| compound | symmetry | functional | result |
|---|---|---|---|
| Rb₂CrI₆ | Fm-3m | r²SCAN+U+rVV10 | average net Bader charge per Rb atom 0.85 e; average net Bader charge per Cr atom 1.25 e; average net Bader charge per I atom -0.49 e |
| Lu₂FeTiO₆ | P-1 | hybrid DFT (HSE06) | calculated bandgap 2.6 eV |
| Nb₂Mo | I4/mmm | DFT (r2SCAN) | niobium 4d occupation number per atom 4.2; occupied Nb 4d band center relative to the Fermi level -1.88 eV; molybdenum 4d occupation number per atom 5.3; occupied Mo 4d band center relative to the Fermi level -1.93 eV |
| Zn₅Al₂ | P4/mbm | DFT (r2SCAN) | average atomic basin volume of zinc from Bader analysis 17.4 Å³; average atomic basin volume of aluminum from Bader analysis 12.0 Å³ |